Calculated properties

Compound, Symmetry, expt., Method, E_f [eV/atom]
Ti3PtSe6, R-3, -, r²SCAN, -1.1
CrYF6, C2/m, -, r2SCAN+U+rVV10, -3.7
N2H7VO5P, P21, -, r2SCAN+U+rVV10, -1.4
AgNa3Cl6, P21/c, -, r2SCAN+rVV10, -1.4
SnSO4, P-1, SnSO4 (Pnma): formation enthalpy = -887 kJ/mol (298.15 K), r2SCAN+rVV10, -1.5
PuLaBaO6, P-31c, -, r2SCAN+U, -3.0
Cu3NiBr8, C2/m, -, r2SCAN+U+rVV10, -0.5
NaRuO5As, C2/c, -, r²SCAN, -1.5
Cs3NbTeS3, R3m, -, r2SCAN+rVV10, -1.4
HgPbKCl5, C2/c, -, r2SCAN+rVV10, -1.4
CuIr4Ti5, P4/mmm, -, r²SCAN, -0.7
Cu3LiCs2F12, R-3m, -, r²SCAN, -2.2